Simulation summary

Formula; Case; Functional; Remark; Result
gaseous Ru(C2H4)⁻; doublet, anion of: (ethylene)ruthenium; B2GP-PLYP-D3(BJ)//ωB97X-D3(BJ); -; electronic energy of the quartet relative to the doublet 0.13 eV
gaseous OsOF2⁺; doublet, cation of: difluorooxoosmium; r2SCAN-D4//ωB97X-D3(BJ); -; electronic energy of the quartet relative to the doublet 0.42 eV
gaseous Ru(CO)(PMe3)⁻; doublet, anion of: carbonyl(trimethylphosphine)ruthenium; B2GP-PLYP-D3(BJ)//ωB97X-D3(BJ); -; electronic energy of the quartet relative to the doublet 0.87 eV
gaseous TaCl2(NMe2)⁻; doublet, anion of: dichloro(dimethylamido)tantalum; B2GP-PLYP-D3(BJ)//ωB97X-D3(BJ); a ground state's spin is unsure; electronic energy of the quartet relative to the doublet 0.20 eV
gaseous Ru(Me-amd)(CO); name: carbonyl(N,N'-dimethylacetamidinato)ruthenium; ωB97M-V//ωB97X-D3(BJ); -; electronic energy of the quartet relative to the doublet 0.42 eV
gaseous Rh(NMe2)⁻; doublet, anion of: (dimethylamido)rhodium; PBE0-D3(BJ)//ωB97X-D3(BJ); -; electronic energy of the quartet relative to the doublet 0.09 eV
gaseous RhF3⁻; doublet, anion of: rhodium trifluoride; PBE0-D3(BJ)//ωB97X-D3(BJ); a ground state's spin is unsure; electronic energy of the quartet relative to the doublet 0.00 eV
gaseous FeCl2(CO)4⁺; doublet, cation of: tetracarbonyldichloroiron; B2GP-PLYP-D3(BJ)//ωB97X-D3(BJ); -; "electronic energy of the quartet relative to the doublet 0.33 eV; electronic energy of the sextet relative to the doublet 0.37 eV"
gaseous MoOCl2⁻; doublet, anion of: dichlorooxomolybdenum; PBE0-D3(BJ)//ωB97X-D3(BJ); -; electronic energy of the quartet relative to the doublet 0.12 eV
gaseous WHF3⁻; doublet, anion of: trifluorohydridotungsten; B2GP-PLYP-D3(BJ)//ωB97X-D3(BJ); a ground state's spin is unsure; electronic energy of the quartet relative to the doublet 0.16 eV
gaseous Co(CO)(NO)⁺; doublet, cation of: carbonyl(nitrosyl)cobalt; PBE0-D3(BJ)//ωB97X-D3(BJ); -; electronic energy of the quartet relative to the doublet 0.16 eV
gaseous PtOCl; name: chlorooxoplatinum; r2SCAN-D4//ωB97X-D3(BJ); a ground state's spin is unsure; electronic energy of the quartet relative to the doublet 0.25 eV
gaseous MoOCl(OtBu)⁻; doublet, anion of: (tert-butoxo)chlorooxomolybdenum; B2GP-PLYP-D3(BJ)//ωB97X-D3(BJ); -; electronic energy of the quartet relative to the doublet 0.39 eV
gaseous RhF2(OH)⁻; doublet, anion of: difluoro(hydroxo)rhodium; ωB97M-V//ωB97X-D3(BJ); -; electronic energy of the quartet relative to the doublet 0.36 eV
gaseous TiCl2(NH3)⁻; doublet, anion of: amminedichlorotitanium; r2SCAN-D4//ωB97X-D3(BJ); a ground state's spin is unsure; electronic energy of the quartet relative to the doublet 0.06 eV
gaseous MoCp(CO)(NO)⁺; doublet, cation of: carbonyl(cyclopentadienyl)(nitrosyl)molybdenum; r2SCAN-D4//ωB97X-D3(BJ); -; electronic energy of the quartet relative to the doublet 0.62 eV
gaseous RhBr4; name: rhodium tetrabromide; ωB97M-V//ωB97X-D3(BJ); -; electronic energy of the quartet relative to the doublet 0.47 eV
gaseous Mo(NtBu)Me2⁻; doublet, anion of: (tert-butylimido)dimethylmolybdenum; r2SCAN-D4//ωB97X-D3(BJ); a ground state's spin is unsure; electronic energy of the quartet relative to the doublet -0.04 eV
gaseous RhMeCl2⁺; doublet, cation of: dichloro(methyl)rhodium; ωB97M-V//ωB97X-D3(BJ); a ground state's spin is unsure; electronic energy of the quartet relative to the doublet 0.08 eV
gaseous RuBr2(CO)2⁺; doublet, cation of: dibromodicarbonylruthenium; B2GP-PLYP-D3(BJ)//ωB97X-D3(BJ); a ground state's spin is unsure; electronic energy of the quartet relative to the doublet 0.38 eV
gaseous RuMeCl3⁻; doublet, anion of: trichloro(methyl)ruthenium; B2GP-PLYP-D3(BJ)//ωB97X-D3(BJ); "a ground state's spin is unsure; spin-contaminated"; electronic energy of the quartet relative to the doublet 0.01 eV
gaseous OsOCl2⁻; doublet, anion of: dichlorooxoosmium; ωB97M-V//ωB97X-D3(BJ); -; electronic energy of the quartet relative to the doublet 0.33 eV
gaseous CrOBr2⁺; doublet, cation of: dibromooxochromium; r2SCAN-D4//ωB97X-D3(BJ); -; electronic energy of the quartet relative to the doublet 0.88 eV
gaseous Ru(MeCp); name: (methylcyclopentadienyl)ruthenium; ωB97M-V//ωB97X-D3(BJ); -; electronic energy of the quartet relative to the doublet 0.30 eV